DFT results

Calculations on tetragonal W5Si3(101) on monoclinic MoO2(10-1) with r²SCAN+rVV10 yield a work of separation (WoS) of 2.74 J/m², a closest atomic contact across the interface of 1.73 Å and a work function of the film minus that of the substrate of -0.14 eV.
With r²SCAN+rVV10, we obtain for cubic TaIr3(100) on cubic Hg3S2Cl2(100) (remark: this method failed a lab check: work of separation) a work of separation (WoS) of 3.38 J/m².
With r²SCAN+rVV10, we obtain for cubic VN(100) on orthorhombic Sr3Sn2O7(100) (remark: this method failed a lab check: work of separation) a work of separation (WoS) of 0.89 J/m².
Calculations on hexagonal NbB2(10-11) on orthorhombic ZrSi2(001) with r²SCAN+rVV10 yield a work of separation (WoS) of 2.54 J/m², a closest atomic contact across the interface of 2.01 Å and a work function of the film minus that of the substrate of 0.00 eV.
With r²SCAN+rVV10, we obtain for TiAl(101) on top of IrO2(101) (remark: this method failed its lab check) an interfacial cleavage energy of 5.28 J/m², a work of adhesion Wad (at most 2γ_metal) of 4.09 J/m² and a Young's contact angle of 0 deg.
With r²SCAN+rVV10, we obtain for cubic Co2MnSn(110) on tetragonal AgAlSe2(101) (remark: this method failed a lab check: work of separation) a work of separation (WoS) of 1.30 J/m².
With r²SCAN+rVV10, we obtain for Cmc21 MoP2(010) on P6/mmm SrPd5(11-21) a work of separation (WoS) of 2.81 J/m², a closest atomic contact across the interface of 2.18 Å and a work function of the film minus that of the substrate of 0.80 eV.
Calculations on cubic TiN(100) on tetragonal MgGeAs2(001) with r²SCAN+rVV10 (remark: this method failed a lab check: work of separation) yield a work of separation (WoS) of 1.10 J/m².
Calculations on hexagonal AuSn(10-11) on cubic MgSe2(100) with r²SCAN+rVV10 (remark: this method failed a lab check: work of separation) yield a work of separation (WoS) of 0.69 J/m².
Calculations on cubic FeNi3(110) on trigonal ZrTe2(0001) with r²SCAN+rVV10 yield a work of separation (WoS) of 1.72 J/m², a closest atomic contact across the interface of 2.50 Å and a work function of the film minus that of the substrate of -0.59 eV.
Calculations on P4/mmm MnPt(001) on Pbam Bi2Al4O9(001) with r²SCAN+rVV10 (remark: this method failed a lab check: work of separation) yield a work of separation (WoS) of 1.16 J/m².
Calculations on trigonal Ti6O(0001) on tetragonal InGaSb2(100) [zincblende (110)] with r²SCAN+rVV10 (remark: this method failed a lab check: work of separation) yield a work of separation (WoS) of 2.45 J/m².
Calculations on hexagonal PtSb(10-11) on hexagonal In2Se3(10-10) with r²SCAN+rVV10 (remark: this method failed a lab check: work of separation) yield a work of separation (WoS) of 1.03 J/m².
With r²SCAN+rVV10, we obtain for cubic LaMg(110) on cubic LaPt2(110) a work of separation (WoS) of 2.74 J/m², a closest atomic contact across the interface of 2.65 Å and a work function of the film minus that of the substrate of -0.01 eV.
Calculations on rhombohedral Sb2Te3(0001) on orthorhombic ZrO2(100) with r²SCAN+rVV10 yield a work of separation (WoS) of 0.34 J/m², a closest atomic contact across the interface of 3.20 Å and an interfacial dipole energy of -0.40 eV.
Calculations on Pna21 LiB3O5(100) on P21/m HfS3(001) with r²SCAN+rVV10 yield a work of separation (WoS) of 0.26 J/m², a closest atomic contact across the interface of 3.10 Å and an interfacial dipole energy of 0.21 eV.